Simulation summary

Compound & System & Functional & Remark & Initial-state Ti 2p binding-energy shift caused by the defect (one atom 2.0 Å from the defect's centre) [eV] & Initial-state Ti 2p binding-energy shift caused by the defect (one atom 2.1 Å from the defect's centre) [eV] & Initial-state Al 2p binding-energy shift caused by the defect (one atom 2.1 Å from the defect's centre, the lower in value of 2 sorts there) [eV] & Initial-state Al 2p binding-energy shift caused by the defect (one atom 2.1 Å from the defect's centre, the higher in value of 2 sorts there) [eV] & Initial-state Ti 2p binding-energy shift caused by the defect (one atom 2.3 Å from the defect's centre) [eV] & Initial-state Hf 4f binding-energy shift caused by the defect (one atom 2.3 Å from the defect's centre) [eV] \\
\hline
amorphous HfO$_{2}$ capacitor with Ti$_{3}$AlC(001) electrodes & interstitial N (0.3 Å outside the electrode's outer plane; nearest its centre are N at 0.0 Å, Ti at 2.0 Å and Ti at 2.1 Å) in a stack & PBEsol on r2SCAN geometries & atoms' shifts narrowly missed their lab check; one small model of the interface; the stack's own moments are left out & 0.10 & 0.00 & 0.24 & 0.30 & 0.02 & 0.10 \\